DFT results

We ran PBE0-D3(BJ)//ωB97X-D3(BJ) on the gas-phase dissociation Sb(CF3)Cl2 → SbCl2 + CF3 (remark: not checked against measurements) and found that its bond strength (BDE, 0 K) is 2.14 eV.
We ran B2GP-PLYP-D3(BJ)//ωB97X-D3(BJ) on the electron-attachment-induced dissociation of N2F4 gas into the NF2⁻ anion and neutral NF2 (parent molecule: tetrafluorohydrazine) (remark: not checked against measurements) and found that its thermochemical onset at 0 K is -0.40 eV.
When N at the coincidence boundary between Rh (111) and TiN (001) (Γ = 1/1.00 atoms/nm², 16:11 interface supercell, twisted by 4.3°, TiN lattice strained 2.4% and -0.8%) is calculated with GGA-PBEsol (remark: the same calculation in r2SCAN missed its lab check; an idealized interface, with no sites tried inside the TiN), the change in Griffith work of interfacial separation per solute atom (Rice-Wang, negative if embrittling), solute on the TiN fracture surface is 0.17 eV.
We ran optB88-vdW//rev-vdW-DF2 on scission of SiHI2* into SiI2* and H* on the (100) face of the δ phase of Ni2Si terminated by Ni (axes b < a < c) (remark: not checked against measurements; a bond is so stretched that an adsorbate may be little more than its pieces) and found that its energy of reaction with all species adsorbed separately is 0.00 eV.
We ran r²SCAN on a Zn atom (bonded to 4 O; to 5 O without the defect; 2.49 Å from the defect) at an O vacancy holding two H (charge 0; as two H on metals; the missing O was bonded to 3 Ga; nearest metals Ga at 1.6 Å, Ga at 2.2 Å, Ga at 3.1 Å, Zn at 3.2 Å and Ga at 3.3 Å) in amorphous GaZnO_x (Ga/Zn = 2/1) (remark: such values missed their lab check; a learned potential made the glass) and found that its C_Q (e²qQ/h) of ⁶⁷Zn is -21.2 MHz and its η (EFG) is 0.32.
When an In atom (with a share of the trapped electrons; neighbours O at 2.12, 2.13 and 2.13 Å; nearest metal Zn at 2.58 Å; 3.79 Å from the defect) at an O vacancy holding one H (charge -1; as H on metal; the missing O was bonded to 1 Ga and 2 Zn; nearest metals Zn at 1.8 Å, Zn at 2.5 Å, Ga at 2.7 Å, Zn at 3.4 Å and Ga at 3.8 Å) in low-density amorphous InGaZnO4 (5.53 g/cm³) is calculated with r²SCAN (remark: a learned potential made the glass; metals trap two of the electrons, and in HSE06 such forms are almost never as stable as charge +1), the change in atomic-sphere s occupancy Δn_s (same atom, with the defect minus without) is 0.16.
When the reaction Ni(CH3)* + F* → Ni vacancy + NiF(CH3)(g) at a top Ni atom (originally bonded to 5 F) on (110) facet of NiF2 (surface area of 1.20 nm² per cell) is calculated with HSE06-D3(BJ)//r2SCAN+rVV10 (remark: not checked against measurements), the desorption energy (E_des) of the etch product is 4.06 eV.
We ran ωB97M-V//r2SCAN+rVV10 on tetramethylethylenediamine adsorbed on hydroxylated α-Al2O3(0001), with 15.3 bridging OH per nm² (coverage 0.73 per nm², intact) (remark: not checked against measurements) and found that its binding energy to the surface (negative if bound) is -1.18 eV.
When the gas-phase dissociation Co(CO)(NO)(CNMe)⁻ → Co(CO)(CNMe) + NO⁻ (CNMe: methyl isocyanide) is calculated with ωB97M-V//ωB97X-D3(BJ) (remark: not checked against measurements; the double hybrid and the other functionals disagree; spin-contaminated), the dissociation energy D_0 is 2.40 eV.
When the MoSSe/MoSe2 heterobilayer with AbA BcB stacking (top layer Se-Mo-S from the bottom up) (stacking sequence read from the bottom up, capital letters denote anions, lattice-matched by strain) is calculated with optB86b-vdW (remark: not checked against measurements; sensitive to the choice of valence shells), the vdW gap d_vdW (atomic plane to atomic plane) is 3.199 Å.
When an In atom (bonded to 7 O; 3.31 Å from the defect) at an O vacancy (charge +2; the missing O was bonded to 3 In; nearest metals In at 1.9 Å, In at 2.3 Å, In at 2.4 Å, In at 3.1 Å and Ga at 3.2 Å) in amorphous In-Ga oxide (In:Ga = 1:1) is calculated with HSE06 on r2SCAN geometries (remark: such values missed their lab check, which had only other elements; a learned potential made the glass), the ¹¹⁵In NQCC (C_Q) is -124 MHz.
We ran PW6B95-D3(BJ)//ωB97X-D3(BJ) on the protonolysis reaction AlF3 + (CH3)2NNH2 → Al(CH3N(CH3)NH)F2 + HF in the gas phase and found that its heat of reaction ΔH at 298 K is 53.0 kJ mol⁻¹.
We ran HSE06 on r2SCAN+rVV10 geometries on strontium-doped HfO2 in the polar Pca2_1 phase, Sr on 3.12% of cation sites with compensating V_O on 1.56% of O sites ((001) film, ε_xx = ε_yy = 0%, single SQS cell (Hf31SrO63)) (remark: not checked against measurements) and found that its computed bandgap energy (counting any defect levels) is 5.3 eV.
We ran r2SCAN on r2SCAN+rVV10 geometries on intact adsorbed TaCl5 on uncovered (111) face of CoSi2 with a terminal silicon–cobalt–silicon trilayer (areal coverage of 0.91 per square nanometer) (remark: at best metastable, as a reacted form is lower) and found that its surface work function in the presence of the adsorbate is 5.57 eV.
We ran transition-state theory on HSE06-D3(BJ)//r2SCAN+rVV10 with a CCSD(T) cluster correction on the etch step (*Si)(*SiF)2SiF + HF(g) → (*Si)(*SiF)SiF2 + *SiHF (HF breaking the Si-Si chain bond) on F/Si(110) at a coverage of one F on every top-layer Si atom (simulation cell of 1.25 nm²) (remark: r2SCAN+rVV10 missed its lab check on barriers) and found that its decadic logarithm of the barrier-crossing frequency per vacant site in s⁻¹ from the gas at 1 Torr and 25 °C is -31.7, its decadic logarithm of the barrier-crossing frequency per vacant site in s⁻¹ from the gas at 1 Torr and 250 °C is -16.9, its decadic logarithm of the barrier-crossing frequency per vacant site in s⁻¹ from the gas at 1 Torr and 600 °C is -8.8 and its common logarithm of the rate coefficient in s⁻¹ for crossing the barrier from the adsorbed state at 25 °C is -25.4.
When the decomposition of adsorbed SiHN(C(CH3)(NCH3))(CH3) to adsorbed N,N'-dimethylacetamidinate and adsorbed SiH over the Ni/Si-terminated (111) surface of NiSi (Me-amd: N,N'-dimethylacetamidinate) is calculated with harmonic transition-state theory on rev-vdW-DF2 (remark: this method missed its lab check on barriers; the saddle has no imaginary mode on a rigid slab), the log10 of the backward rate constant in site⁻¹ s⁻¹ at 300 °C and unit coverages is 4.3.
When aqueous-phase [CoCl(OH)(H2O)3] (trigonal bipyramidal, quartet) is calculated with ωB97M-V/SMD//B3LYP-D4 with no outer waters, the E_HOMO is -9.371 eV, the orbital energy of the possibly diffuse LUMO is 0.567 eV, the continuum-model energy of solvation is -167.6 kJ mol⁻¹ and the dipole moment μ is 10.41 D.
When the reaction N-H* + HfCp(NMe2)3 → N-Hf(C5H5)(NMe2)2* + HNMe2 (HfCp(NMe2)3 = (cyclopentadienyl)tris(dimethylamido)hafnium) at a full inhibitor layer of benzenethiol (bound by PhSH + NH2* → C6H5S* + NH3; 3.4 per nm²) on amorphous Si3N4 with 4.3 NH2 and 4.3 NH per nm² (1.16 nm² cell, gas at 10 Pa) is calculated with transition-state theory on optB88-vdW//r2SCAN+rVV10 (remark: not checked against measurements; from a constrained structure, not a true saddle; its edge-sharing tetrahedra may be unusually reactive; one patch of a glass that a learned potential made; the slab has a lower form; with estimated vibrations), the log10 k_fwd (k_fwd in s⁻¹, adsorbed reactant) at 250 °C is -59.0.
We ran a collision-limit estimate on ωB97M-V//PBE0-D3(BJ) on the gas-phase reaction SnCl2 → SnCl + Cl (remark: not checked against measurements; spin-orbit coupling is treated only roughly) and found that its upper-bound log10 k(p→∞) at 200 °C, with k in s⁻¹ is -26.0, its upper-bound log10 k(p→∞) at 300 °C, with k in s⁻¹ is -18.8 and its upper-bound log10 k(p→∞) at 400 °C, with k in s⁻¹ is -13.6.
When antipolar orthorhombic (Pbca) HfO2 with uncompensated vacancies on 3.12% of the O sites (stress-free, Hf32O62 cell) is calculated with r2SCAN+rVV10, the average AIM (Bader) charge of Hf is 2.65 e and the average AIM (Bader) charge of O is -1.37 e.
When strontium-doped Hf0.5Zr0.5O2 in the polar Pca2_1 phase, Sr on 6.25% of cation sites with compensating V_O on 3.12% of O sites (stress-free, Hf15Zr15Sr2O62 SQS supercell, one configuration) is calculated with r2SCAN+rVV10 (remark: not checked against measurements), the B_H is 198 GPa and the isotropic aggregate shear modulus, (G_V + G_R)/2 is 98 GPa.
When the gas-phase dissociative ionization e⁻ + Cu(acac)(SMe2) → Cu(SMe2) + acac⁺ (rearranged) + 2 e⁻ (acac: acetylacetonato) is calculated with ωB97M-V//ωB97X-D3(BJ) (remark: not checked against measurements), the thermochemical onset at 0 K is 12.45 eV.
When [ReO2F3(HF)](aq) + HF ⇌ [ReOF5(H2O)](aq) is calculated with ωB97M-V/SMD//B3LYP-D4 with no outer waters (remark: not checked against measurements, and ωB97M-V/SMD's mean absolute error on binding constants is 8.1 log units), the log_10 K (25 °C) is -14.5 and the standard free energy of reaction (ΔG°_r, 25 °C) is 82.8 kJ mol⁻¹.
We ran HSE06 (relaxed in HSE06) on H_i defect in amorphous Ga-Zn oxide, cation ratio Ga:Zn = 1:2 (model 5 (156 atoms/cell)) (remark: a learned potential made the glass; the activation energy is too high, to judge by measurements) and found that its migration energy for long-range transport measured from the global-minimum site, charge state +1 is 1.44 eV.
We ran ωB97M-V//r2SCAN+rVV10 on the reaction Ru(EtCp)* + H2 → RuH* + EtCpH on amorphous SiO2 with 4.1 OH per nm², carrying the product of O-H* + Ru(EtCp)(dmpd) → O-Ru(EtCp)* + Hdmpd (A = 1.45 nm² per cell) (remark: not checked against measurements; one patch of a glass that a learned potential made; the precursor's own reaction is doubtful; the reference surface isn't in its lowest form; the reference surface relaxed to a lower form; the saddle may be that of another motion; the slab has a lower form) and found that its transition-state energy relative to the adsorbed state is 1.79 eV and its E_TS − E(separated reactants) is 1.37 eV.
We ran scalar-relativistic ωB97M-V on a pair of neutral Sc and Ta atoms in vacuum (lowest state found, referenced to the free atoms) (remark: not checked against measurements) and found that its two-body interaction energy at 0.3 Å separation is 8670.9 eV, its two-body interaction energy at 0.35 Å separation is 5780.3 eV, its two-body interaction energy at 0.4 Å separation is 3954.8 eV, its two-body interaction energy at 0.45 Å separation is 2756.8 eV, its two-body interaction energy at 0.5 Å separation is 1970.0 eV and its two-body interaction energy at 0.6 Å separation is 1077.9 eV.
We ran GGA-PBEsol on anti-site disordering in CaAl2 (space group #227) (degree of long-range order η = 0.01, 1 for perfect order, 0 for a random alloy) (remark: the lattice partly rebuilt itself on relaxing; a cell changed shape, which a film might not allow) and found that its Fermi-level DOS per atom is 0.48 states/(eV atom) and its energy per atom relative to the perfect crystal is 0.215 eV/atom.
When the gas-phase dissociative ionization e⁻ + MoCpBr2 → MoCpBr⁺ + Br + 2 e⁻ is calculated with B2GP-PLYP-D3(BJ)//ωB97X-D3(BJ) (remark: not checked against measurements), the thermochemical onset at 0 K is 9.84 eV.
We ran ωB97X-D3(BJ) on the product complex of the gas-phase ligand exchange NiCp2 + AlCl3 → NiCpCl + AlCpCl2 (triplet state) and found that its d(Ni–C) for the bond broken by the reaction is 4.85 Å, its Mayer bond order (MBO) of the Ni–C bond cleaved during the reaction is 0.00, its d(Al–Cl) for the bond broken by the reaction is 2.24 Å, its Mayer bond order (MBO) of the Al–Cl bond cleaved during the reaction is 0.78, its Ni–Cl separation for the bond created by the reaction is 2.44 Å and its Mayer bond index of the Ni-Cl bond that the reaction creates is 0.40.
When gaseous FeO(OH) (name: hydroxooxoiron) is calculated with r2SCAN-D4//ωB97X-D3(BJ) (remark: the quartet is spin-contaminated, so the true gap may differ much; a ground state's spin is unsure), the electronic energy of the quartet relative to the sextet is 0.34 eV.
When gaseous BaH2 (name: barium dihydride) is calculated with ωB97X-D3(BJ), the vibrational wavenumber in the harmonic approximation (mode 1 out of 3, lowest first) is 376 cm⁻¹, the vibrational wavenumber in the harmonic approximation (mode 2 out of 3, lowest first) is 1093 cm⁻¹ and the vibrational wavenumber in the harmonic approximation (mode 3 out of 3, lowest first) is 1170 cm⁻¹.
When Zr_N in free-standing monolayer β-ZrNCl is calculated with HSE (remark: depends on the cell's size; the same atoms are lower as another defect; not checked against measurements), the formation energy when neutral (from hcp Zr and N2 gas) is 8.16 eV.